- cubic RuYNaH<sub>6</sub> [F-43m], substitutional Pr on the Na site: hybrid DFT (HSE06) (remark: 4f levels left out) transition level above valence band (+2/+1) 3.41 eV, transition level below conduction band (+2/+1) 0.53 eV
- hexagonal gallium(II) telluride, substitutional N on the Te site: hybrid DFT (HSE06) transition level above valence band (0/-1) 0.04 eV, transition level below conduction band (0/-1) 0.86 eV